1. beta-Si$_3$N$_4$ [P6$_3$/m, No. 176], Mg$_\text{Si}$-Ge$_\text{Si}$, charge -1, Cs symmetry, local vibrational mode: the 2nd highest of 2, mostly of atoms other than the defect's Mg: r²SCAN harmonic frequency 1198 cm^-1
2. rs-AlN with 8.33 cation% Mg and 8.33 cation% Sn, fully relaxed, single Al$_{40}$Mg$_4$Sn$_4$N$_{48}$ SQS: PBEsol (remark: not checked against measurements) a-axis lattice constant 4.124 Å
3. Si vacancy near the SiO$_2$/SiC (4H) interface on the polar faces, structure model 4, 4H-SiC(000-1)/SiO$_2$, C face, interface 2, 1.3 Å inside the SiC, site coordination 4 C: TASK (remark: one site in one model; a metastable level in HSE06; the defect moves or rebonds away from this site; includes a wider rearrangement of the stack; its rebonding leaves an atom further out short of a bond; the same calculation in HSE06 missed its lab check) 0/-1 CTL referenced to the 4H-SiC VBM 2.30 eV
4. amorphous In-Zn-O with In:Zn = 2:1, O atom (neighbours In at 2.15 Å (which has 6 O), In at 2.16 Å (5 O), In at 2.22 Å (6 O), Zn at 2.39 Å (5 O)), defect-free, melt-quenched sample 5, broadened by 1 eV, energy scale aligned to the experimental peak of ZnO: LAK with a full core hole on r2SCAN geometries (remark: such values missed their lab check; a learned potential made the glass) O K-edge absorption onset at a cross section of 0.25 Mb 531.05 eV, O K-edge XAS intensity-weighted average energy (IWAE, 528–548 eV) 538.08 eV, oxygen K-edge absorption peak energy (1st of 3 peaks) 533.0 eV, O K-edge NEXAFS peak energy (2nd peak out of 3) 537.9 eV, oxygen K-edge NEXAFS peak position (3rd peak out of 3) 544.2 eV
5. CoCp2 adsorbed on Co/Si-terminated CoSi(100) precovered with 2.6 N(CH3)2 per nm², supercell area of 1.56 nm²: optB88-vdW//rev-vdW-DF2 (remark: the same calculation in rev-vdW-DF2 missed its lab check on clean surfaces) binding energy to the surface (negative if bound) -1.09 eV, E$_{ads}$ − E$_{ads}$(clean surface), positive if weaker 0.31 eV
6. Zn$_2$SnO$_4$ (P$_{4122}$):Ti_Sn 25%, 3.1×10²¹ cm⁻³, neutral dopants arranged periodically, fixed undoped r2SCAN cell, without spin-orbit interaction: r²SCAN (remark: not checked against measurements) doping shift ΔE$_v$ of the lowest-energy component of the split VB edge -0.009 eV, spectral weight of the lowest sublevel of the split valence band edge 68 %, ΔE on doping of the 2nd-lowest split VBM level 0.044 eV, spectral weight of the second-lowest sublevel of the split valence band edge 27 %
7. O vacancy with added H near the Al$_2$O$_3$/GaN(0001) interface, 1.1 Å into amorphous Al$_2$O$_3$ from interface 2 (N face, (000-1), of GaN): HSE06 (remark: one site in one model; the passivant doesn't stay bonded at the defect; the defect moves or rebonds away from this site; includes a wider rearrangement of the stack; its depth differs with its charge; this method missed its lab check) (+3/+1) charge transition level above the VBM of GaN 2.11 eV
8. GaN, Ag$_\text{Ga}$ center, q = -1, S = 1/2, approximately C_3v symmetry: r2SCAN on HSE06 geometries total spin-up minus spin-down population of the Ag atoms 0.30 electrons, total spin-up minus spin-down population of the Ga atoms 0.00 electrons, total spin-up minus spin-down population of the N atoms 0.70 electrons
9. amorphous InGaZnO4 with 6.9 OH per nm², band of the symmetric C-H stretch of CH2 bonded to C and N (2 modes per cell) at the reacting site before the step O-SiH2(NEt2)* + H2O → O-SiH2(OH)* + HNEt2 (earlier: SiH2(NEt2)2 binds at O-H and loses NEt2 as HNEt2), 1.2 nm² cell: PBEsol (remark: one small patch, and a learned potential made the glass) bond length averaged over the stretching bonds 1.108 Å
10. Pca2₁ HfO$_2$ with Sc on 3.12% and P on 3.12% of the cation sites, fully relaxed, one Hf$_{30}$ScPO$_{64}$ special quasirandom structure (SQS), single-domain, x_1 along the long axis and x_3 along P, with P referenced to fluorite: r2SCAN+rVV10 (remark: not checked against measurements) piezoelectric coefficient d$_{33}$ -1.5 pm/V, piezoelectric coefficient d$_{31}$ -3.5 pm/V, piezoelectric coefficient d$_{32}$ -2.1 pm/V, piezoelectric coefficient d$_{15}$ -2.7 pm/V, piezoelectric coefficient d$_{24}$ 6.7 pm/V, thin-film piezoelectric coefficient d33,f along c, substrate-clamped -3.30 pm/V
11. HfZrO4 [Pc], N on O's site, on the O site with 2 Hf + 2 Zr neighbours at a mean 2.19 Å, net spin 0 μB at charge +7 and 1 μB at charge +6, in a metastable form at charge +6: HISS (remark: it has rearranged away from the named sites; one charge is never the lowest (negative U); an unsure charge correction; a lower structure may be missing; such values missed their lab check) photon energy of vertical emission on electron capture at charge +7, if radiative 0.98 eV, vertical excitation energy from the defect level to the CBM, initial charge state +6 3.37 eV
12. unsupported (111) thin film of fluorite-structured CeO$_2$ (Fm-3m) with 6 cation layers, 1 × 2 lateral supercell, no passivation, Y_Ce ×2 and V_O ×1 per 102 Å² cell, dopants in the outermost cation plane: LDA on r2SCAN+rVV10 geometries (remark: not checked against measurements) solution energy (taking up bixbyite Y2O3 and giving off fluorite CeO2) 0.245 eV per Y, vacuum-level offset of the doped film minus that of the undoped film (dopant-side face relative to the opposite face) -0.30 eV
13. bulk solid SrF$_2$ [Fm-3m], etch reaction SrF2(s) + TMEDA(g) → SrF2(TMEDA)(g) (TMEDA = tetramethylethylenediamine): r2SCAN+rVV10 overall ΔE per removed atom 3.10 eV
14. amorphous In-Ga-Zn oxide (In:Ga:Zn = 3:1:2), O atom (bonded to 1 In and 3 Zn; 3.94 Å from the defect) at an O vacancy holding two H (charge +2; as one H on metal and a hydroxyl; the missing O was bonded to 4 In; nearest metals In at 2.1 Å, In at 2.3 Å, In at 2.3 Å, In at 2.6 Å and Ga at 3.5 Å): r²SCAN (remark: such values missed their lab check; a learned potential made the glass) ¹⁷O quadrupole coupling constant (C_Q) 1.02 MHz, η (EFG) 0.74
15. CuAl$_2$ [I4/mcm, No. 140], pair of Mn atoms, each substituting for Cu,, θ structure, 96-site cell, d = 4.84 Å (ideal site spacing 4.79 Å), 1 host atom neighbouring both, moments antiparallel: RPBE on rescaled r2SCAN geometries (remark: not checked against measurements; the functionals find different magnetic states) binding energy (positive for attraction) -0.022 eV
16. oxidative addition reaction Pt(CH$_2$CHCH$_2$)$_2$ + SiH$_4$ → PtH(CH$_2$CHCH$_2$)$_2$(SiH$_3$) in the gas phase: ωB97X-D3(BJ) d(Si–H) of the broken bond in the product 2.46 Å, MBO of the broken Si–H bond in the product 0.14, r_Pt–Si (new bond, product geometry) 2.33 Å, Mayer bond order between the newly bonded Pt and Si atoms in the product 0.89, r_Pt–H (new bond, product geometry) 1.58 Å, Mayer bond order between the newly bonded Pt and H atoms in the product 0.78
17. hydroxylated h-La$_2$O$_3$(0001) with 10.0 OH nm⁻², surface O atom (bonded to 3 La, and to Zr of the adsorbate; 0.9 Å below the adsorbate-free surface's top heavy atom) beside the adsorbed product of the step O-H* + ZrCl4 → O-ZrCl3* + HCl, adsorbed at an areal density of 0.83/nm²: r2SCAN+rVV10 (remark: one of several forms of this termination; the surface is metastable, as it has a lower form; the product may have lower forms) distance from O to its nearest bonded La neighbour 2.50 Å, maximum O–La bond length 2.59 Å, O(surface)-Zr(adsorbate) bond distance 1.94 Å
18. amorphous In-Zn-O with In:Zn = 1:2, O atom (of a hydroxyl; neighbours Zn at 2.01 Å (which has 4 O), Zn at 2.11 Å (4 O), In at 2.21 Å (6 O); H at 0.975 Å; 0.98 Å from the defect) at interstitial H (charge -1; as a hydroxyl; nearest metals In at 2.4 Å, Zn at 2.5 Å, Zn at 2.5 Å, In at 2.6 Å and Zn at 3.4 Å): r2SCAN ΔSCF (remark: a learned potential made the glass; it may ionize in a larger cell; metals trap two of the electrons, and in HSE06 such forms are almost never as stable as charge +1; without the cell's charged background, about 0.2 eV higher per unit of positive charge) O 1s core-level binding energy shift relative to the O average in the defect-free film 1.72 eV
19. α-quartz SiO2 [P3221], interstitial B, net spin 1 μB at charge +2 and 0 μB at charge +1, in a metastable form at charge +1: r²SCAN (remark: one charge is never the lowest (negative U); one vibration describes it poorly; such values missed their lab check) Huang–Rhys factor on the q = +2 potential energy surface, starting from the q = +1 structure 69, effective harmonic phonon energy of the q = +2 potential energy curve in the +2/+1 configuration coordinate diagram 40 meV, Huang–Rhys factor on the q = +1 potential energy surface, starting from the q = +2 structure 68, effective harmonic phonon energy of the q = +1 potential energy curve in the +2/+1 configuration coordinate diagram 31 meV, FWHM at 0 K of the luminescence from electron capture by a centre of charge +2 0.54 eV
20. TaN [P-62m], Zn migration by the vacancy mechanism, on Ta's site, paired with a vacancy of Ta: optB86b-vdW on r2SCAN geometries (remark: the same calculation in r2SCAN missed its lab check; may not be converged with the cell's size) activation energy of diffusion at a fixed vacancy concentration 4.11 eV
21. single-layer WSe$_2$ stacked on polar single-layer CuBiP$_2$Se$_6$, (2×2)/(1×1) supercell, lattice mismatch taken up by the polar layer, its dipole and Cu side facing WSe$_2$: optB86b-vdW (remark: not checked against measurements) valence band edge referenced to the upper vacuum level -5.274 eV, conduction-band minimum (CBM) measured from the upper-surface vacuum level -4.301 eV
22. HfSiO$_4$ layer on the (001) surface of silicon, O atom (bonded to 2 Si at 1.60 to 1.68 Å with an angle of 137°; 1.6 Å from the defect's centre; 0.2 Å into the Si from the interface) at a Si dangling bond (backed by two Si and one O) (charge +1; 1.1 Å into the Si from the interface) in a stack: HSE06 ΔSCF (remark: atoms' shifts narrowly missed their lab check; one small model of the interface; includes this model's interface dipole) O 1s CLS vs. mean BE inside defect-free a-HfSiO$_4$ 0.41 eV
23. Sn_Ti in a-Ti$_{38}$B$_{25}$N$_{37}$, average over sites: r²SCAN (remark: not checked against measurements; a learned potential made the glass; some hops don't start from their lowest state; some hops differ from the host atom's; sites were chosen for an easy hop of the host's atom) solute–vacancy binding energy for an adjacent Ti vacancy (positive = attraction) 0.29 eV, Q − Q$_{self}$ for the vacancy hop, with Ti as the self-diffusing atom (barrier difference less binding) -1.25 eV
24. C [Fd-3m, No. 227], Zr$_\text{C}$ center, total magnetic moment 1 μB for q = +1 and 0 μB for q = 0: HSE06 mass-weighted displacement ΔQ between charge states +1 and 0 1.32 amu^½ Å, peak atomic displacement for the +1/0 charge-state pair 0.12 Å
25. bare GaAs(110) surface with no adsorbates, band of the symmetric Mo-O stretch of O bonded to Ga and Mo (one mode per cell) at the reacting site after the step MoO2Cl2 → MoO2Cl* + Cl*, 1.4 nm² surface cell: rev-vdW-DF2 (remark: not checked against measurements; the product may have lower forms) per-cell infrared absorption intensity for light polarized normal to the surface 0.1 km/mol
26. InAl$_3$P$_4$ [P-43m, No. 215], B$_\text{i}$ center, ordered alloy: G₀W₀@r2SCAN + r2SCAN relaxation energies (remark: a lower state may be missing; an unsure finite-size correction; a charge may not be stable; the host's gap may be too narrow; not converged with the cell's size; not checked against measurements) (3+/2+) defect level above the top of the valence band 0.51 eV
27. gaseous Te(vinyl), name: vinyltellurium: G0W0@ωB97X-D3(BJ)//ωB97X-D3(BJ) (remark: not checked against measurements) vertical ionization energy from occupied level 7 (counted from the HOMO, degenerate levels as one) 16.0 eV, vertical ionization energy from occupied level 8 (counted from the HOMO, degenerate levels as one) 18.0 eV, vertical ionization energy from occupied level 9 (counted from the HOMO, degenerate levels as one) 18.4 eV, vertical ionization energy from occupied level 10 (counted from the HOMO, degenerate levels as one) 20.0 eV, vertical ionization energy from occupied level 11 (counted from the HOMO, degenerate levels as one) 20.4 eV, vertical ionization energy from occupied level 12 (counted from the HOMO, degenerate levels as one) 24.7 eV
28. Ga$_2$O$_3$ with an amorphous structure, O atom (neighbours Ga at 1.89 Å (which has 3 O), Ga at 1.89 Å (4 O), Ga at 1.97 Å (5 O); 2.98 Å from the defect) at an O vacancy holding one H (charge 0; as H on metal; the missing O was bonded to 3 Ga; nearest metals Ga at 1.8 Å, Ga at 2.3 Å, Ga at 2.8 Å, Ga at 3.1 Å and Ga at 3.6 Å): LAK on r2SCAN geometries (remark: a learned potential made the glass; this form is never the stable one in HSE06) integrated s spin density within the atom's PAW sphere 0.008 electrons, p component of the local spin magnetization in the PAW sphere 0.073 electrons
29. ZrSi2 [Cmcm], interstitial Co: r²SCAN QTAIM atomic charge q(Co) -1.28 e, atomic magnetic moment of cobalt 0 μ_B, relaxation volume 7.6 Å^3, d$_{min}$(Co-Si) 2.20 Å
30. polar orthorhombic (Pca21) HfO2 with Y on 3.12% of the cation sites and F on 1.56% of the anion sites, stress-free, one quasi-random Hf31YO63F cell, single domain, axis 1 the long one and 3 along the polarization as counted from fluorite: r²SCAN (remark: not checked against measurements) elastic stiffness coefficient c44 (Voigt notation) 95 GPa, elastic stiffness coefficient c55 (Voigt notation) 91 GPa, elastic stiffness coefficient c66 (Voigt notation) 133 GPa
31. a CuInP2S6-type monolayer of AgScP2S6, relaxed from a polar start, dipole pointing up: r²SCAN (remark: the same calculation in r2SCAN+rVV10 missed its lab check; it has no polar well) z$_{cation}$ − z$_{mid}$ -0.001 Å
32. ZrSiO$_4$ [I4$_1$/amd, No. 141], N$_\text{O}$ center, total magnetization (μB): 2 for q = +3, 1 for q = +2, metastable minimum for q = +2: HSE06 (remark: one charge is never the lowest (negative U); the same atoms are lower as another defect; such values missed their lab check) FWHM at 0 K of the luminescence from electron capture by a centre of charge +3 0.63 eV